DFT results

| Compound | Symmetry | System | Functional | Result | lab value |
|---|---|---|---|---|---|
| Tl2Te3 | C2/c | - | r2SCAN | theoretical density 7.56 g/cm³; signed distance to the hull of all other phases (positive above) -6 meV per atom; cohesion energy 2.43 eV per atom | Tl2Te3 (monoclinic, Cc): density = 7.988 g/cm³ (X-ray density, X-ray diffraction) |
| Ti4TaGe3 | P-31m | (10-10) surface | r2SCAN | surface energy 2.15 J/m2 | - |
| GeNb16V15O80 | Cm, #8 | - | r2SCAN | volume per atom 16.5 Å3/atom | - |
| Ba5Zn2(BO3)4F2 | C2/c | - | HSE06 | computed E_g 5.40 eV | - |
| ZrTi4N (zirconium titanium nitride) | C2/c, #15 | - | PBEsol | K_0 136 GPa | - |
| Hf6Ni7Al16 | Fm-3m | (331) surface, no spin | r2SCAN | surface energy 2.05 J/m2 | - |
| Mg3ZnV16O36 (magnesium zinc vanadium oxide) | P1, #1 | - | r²SCAN+U | K_0 75 GPa | - |
| Ti10Ga3As3 (titanium gallium arsenide) | P-62m, #189 | - | r2SCAN | E_f -0.76 eV per atom | - |